Simulation summary

Q: What does GGA-PBEsol give for MgCd2SeSTe [No. 8] (remark: doubtful)?
A: The directional harmonic mean hole mass ⟨1/mh*⟩⁻¹ is 0.283 mₑ.

Task: estimate the GGA-PBEsol result for MgBeSi2As4 [No. 82].
Answer: directional harmonic mean hole mass ⟨1/mh*⟩⁻¹ 0.250 mₑ, modulus of rigidity (Hill average) 38.22 GPa, VRH Young's modulus 97.30 GPa, second-order elastic constant C11 106.8 GPa and second-order elastic constant C12 51.48 GPa

Task: estimate the vdW-DF2 result for KLiSO4 [No. 216] (remark: doubtful).
Answer: directional harmonic mean hole mass ⟨1/mh*⟩⁻¹ 2.633 mₑ

Q: What does HLE16 give for PdS6F2 [No. 12] (remark: doubtful)?
A: The directional harmonic mean hole mass ⟨1/mh*⟩⁻¹ is 2.255 mₑ.